Calculated properties

* MgCdHgSe3 [Cm]: PET-MAD-S 1.6+D3(BJ) (machine-learned potential) formation energy -0.81 eV/atom
* Sc3ZrSn2 [P-4m2]: MS0 formation energy -0.62 eV/atom
* SnPb4Se2Te3 [R3m]: HSE06 formation energy -0.48 eV/atom
* V3Ta2TiC6 [P4mm]: r2SCAN formation energy -0.69 eV/atom
* Hf2Ge [I4/mcm]: LDA formation energy -0.73 eV/atom
* Ga5AlN4Sb2 [Pmm2]: PBEsol formation energy -0.21 eV/atom
* La2Pd2Si [Immm]: r2SCAN formation energy -0.88 eV/atom
* ordered W0.5Mo0.5N [Amm2]: LDA (remark: doubtful: it includes the strain energy of another functional's geometry) formation energy -0.86 eV/atom
* In2AlGaSe6 [P1]: HSE06 formation energy -0.75 eV/atom
* ScIr3C [Pm-3m]: LDA formation energy -0.25 eV/atom
* Ba4Pd4TeSe3 [Imm2]: HSE06 formation energy -1.49 eV/atom
* ZnBiBr [Cmcm]: LDA formation energy -0.48 eV/atom
* CNGS (Ca3Ga3Si2NbO14): r2SCAN+D3(BJ) (remark: doubtful: it includes the strain energy of another functional's geometry) formation energy -2.91 eV/atom
* Y2Pt6B [Fm-3m]: vdW-DF2 formation energy -1.00 eV/atom
* RbBaHgAs [F-43m]: HSE06 formation energy -0.63 eV/atom
* HfTiMoNi [P4mm]: r2SCAN formation energy -0.24 eV/atom
* Hf3Bi [Pm-3n]: PET-OMAD-S (machine-learned potential) formation energy -0.11 eV/atom
* Co3SiAl2 [P4/mmm]: r2SCAN formation energy -0.54 eV/atom
* NbNi2 [Fd-3m]: LDA formation energy -0.21 eV/atom
* Mg3Sc4Ti [P4/mmm]: r2SCAN+rVV10+SOC formation energy -0.01 eV/atom
* Ta2W4Mo [R-3m]: rVV10 formation energy -0.11 eV/atom
* Sr2TiNbO6 [I4/m]: PBEsol formation energy -3.15 eV/atom
* LiYPdSi [F-43m]: r2SCAN formation energy -0.74 eV/atom
* Zr2GaN [R-3m]: PBEsol formation energy -1.25 eV/atom
* BaAg2SiTe3Se [Cm]: PBEsol formation energy -0.55 eV/atom
* In4SnSb [P4/mmm]: HSE06 formation energy 0.07 eV/atom
* VWSe2Te2 [P-6m2]: rVV10 formation energy -0.30 eV/atom
* WNiP [P-62m]: AM05 (remark: doubtful: it includes the strain energy of another functional's geometry) formation energy -0.48 eV/atom
* Ag3ScIn2Se6 [C2/m]: PET-OMat-S (machine-learned potential) formation energy -0.56 eV/atom
* Mg6TeS5 [Pm]: r2SCAN formation energy -1.53 eV/atom
* Nb5Zn [P-62m]: PET-MAD-S 1.6 (machine-learned potential) formation energy 0.21 eV/atom
* Cs2SrMnBr6 [P-3m1]: r2SCAN+rVV10 formation energy -2.11 eV/atom